We ran DD-RSH-CAM on Sn on C's site in Si2CN4 (space group Aea2) (remark: this charge state isn't settled) and found that its distance from the Sn atom to its nearest neighbour, N (charge -4) is 1.96 Å and its displacement of the Sn atom from the lattice site (charge -4) is 1.42 Å.